SCAN predicts that O3-sodium cobalt oxide (R$\bar{3}$m, No. 166) (at 20 GPa) has a volume of 8.4 Å³/atom.
PBEsol predicts that MgHfO3 (Pnma) has a computed E$_{gap}$ of 4.49 eV.
PBE gives PdPtSi$_{2}$ (Cc, No. 9) (+1% biaxial strain in the (010) plane) a volume of 15.4 Å³/atom.
SevenNet-0 (machine-learned potential) predicts that PbSi$_{5}$ (P3m1, No. 156) (remark: doubtful: it relaxed to a cell whose proportions differ from the given one's by over 8%) has a formation energy from the elements of 0.26 eV atom⁻¹.